Simulation summary

## OH-terminated amorphous HfO2 (6.7 OH nm⁻²), tetrakis(dimethylamido)hafnium adsorbed on a full inhibitor layer of imidazole (bound by imidazole + OH* → C3H3N2* + H2O; 3.3 per nm²), less one molecule per cell,, 1.19 nm² supercell
HSE06-D3(BJ)//r2SCAN+rVV10 results
remark: not checked against measurements; a better pose may have been missed; one patch of a glass that a learned potential made
energy of molecular adsorption, with negative values meaning bound: -1.48 eV

## TiN(111) with a full layer of O in the places of the next N, and H on one O in three, carrying the product of O-H* + WF6 → O-WF5* + HF, H2 adsorbed, 0.93 nm² supercell
r2SCAN+rVV10 results
remark: not checked against measurements
energy of molecular adsorption, with negative values meaning bound: -0.10 eV